Computed values

fluorite-type LaH₂ in Fm3̄m, no. 225 by DFT (PBEsol) (remark: without LO-TO splitting) → highest zone-center phonon 962 cm-1
TaVMoP3 in P3m1, on the lattice of TaNbMoP3 by DFT (PBEsol) → resistivity from phonons at 300 K (in the basal plane) 26.10 μΩ cm, resistivity from phonons at 300 K (along c) 32.60 μΩ cm, electron-phonon coupling constant λ 0.254, electrons' mean free path at 300 K 7.349 nm
TiAl3 in P4/mmm by LAK → density of states within about 0.2 eV of the Fermi level 0.664 states/eV per atom
Ti₂CS MAX phase, at 2.5 GPa by DFT (PBEsol) → resistivity at 300 K 14.0 μΩ cm [measured: Ti2CS (MAX phase, P63/mmc) at ambient pressure: resistivity = 52 μΩ cm (300 K, residual resistivity ratio 2.3)]
Cd₂AuSn in F4̄3m, no. 216 by PET-OMAD-S (machine-learned potential) → lowest optical phonon at the zone centre (negative if imaginary) 52.95 cm⁻¹
Cs2SnBr5Cl in I4mm by PET-OMat-S (machine-learned potential) → bulk modulus 8 GPa
Pd₂Si in Fm3̄m, no. 225 by DFT (PBEsol) → lowest optical phonon at the zone centre (negative if imaginary) 192.9 cm⁻¹
B2 RuAl in Pm3̄m, no. 221, -1.6% [110] uniaxial strain by PW91 → density of states within about 0.2 eV of the Fermi level 0.765 states/eV per atom, mean Fermi velocity 5.698 10⁵ m/s